Within PET-OMat-S (machine-learned potential), trigonal Pd9InPb2 (space group P-3m1, No. 164) is found to have a bulk modulus K of 129 GPa.

Within SevenNet-l3i5 (machine-learned potential), tetragonal CdPbP2 (space group P-4m2, No. 115) is found to have a bulk modulus K of 49 GPa.